crystal; case; theory; remark; result
amorphous InGaZnO4 of low density (4.75 g/cm³); "In atom (neighbours O at 2.10, 2.14, 2.15, 2.20, 2.24 and 2.42 Å; nearest metal In at 3.15 Å; 2.69 Å from the defect) at interstitial H (charge +1; as a hydroxyl; nearest metals In at 2.6 Å, In at 2.7 Å, Zn at 3.0 Å, Zn at 3.6 Å and Zn at 3.8 Å)"; r2SCAN; "such values missed their lab check, which had only other elements; a learned potential made the glass"; "¹¹⁵In quadrupolar coupling constant C_Q 240 MHz; η_Q 0.35"
amorphous SiO2 with 4.1×10¹⁴ OH/cm²; reaction O-H* + SiMe3(NHSiMe3) → O-SiMe3* + SiMe3(NH2) (first ligand exchange), lateral cell area of 1.45 nm²; ωB97M-V//r²SCAN+rVV10 with a CCSD(T) cluster correction; "not checked against measurements; one patch of a glass that a learned potential made"; "energy of adsorption before reaction, with negative values for bound states -1.05 eV; reaction energy ΔE, separated reactants → separated products -0.80 eV; E_rxn with the gaseous product still adsorbed, relative to the separated reactants -1.49 eV; ΔE_des of the gaseous product 0.69 eV"
BHCl(a) → BH(a) + Cl(a) on the Ru(0001) facet; -; harmonic transition-state theory on optB88-vdW//rev-vdW-DF2; the same calculation in rev-vdW-DF2 missed its lab check on barriers; "log10 k_f(200 °C) in s⁻¹ 8.9; log10 k_f(300 °C) in s⁻¹ 9.6; log10 k_f(400 °C) in s⁻¹ 10.0; log10 of the reverse reaction rate per site in s⁻¹ at unit coverages and 300 °C 4.6"
elemental silicon (Si); Ga substitutional complexed with a Ga substitutional, charge -1, spin 1/2, about D3d symmetry, nucleus: Si with 4 Si at 2.36 Å, 6.54 Å from the atom with the most spin, mean of 6 alike; DD-PBE0 on HSE06 geometries; -; site spin magnetisation (Voronoi-cell integration) 0.002 electrons